Simulation summary

AuCsBr₂Cl [Cm], -2% biaxial strain in the (100) plane by PBEsol → longest Cs bond length in the first coordination shell 3.947 Å, strain perpendicular to the (100) plane 2.096 %